formula	case	method	remark	radius of the largest void, to the nearest nucleus (at 21% strain) [Å]	largest lateral slip between neighbouring atoms (at 21% strain) [Å]
Zn_Cu substitutional defect at the Σ5(210)[001] STGB in fcc Cu	GB area per Zn atom 0.14 nm², pulled perpendicular to the GB at 0 K with Poisson contraction suppressed, GBs spaced 12 Å apart in a 30-site bicrystal of minimum transverse size 3.6 Å, strain referred to the length L0 of the pure bicrystal	r2SCAN	not fully relaxed	2.5	0.8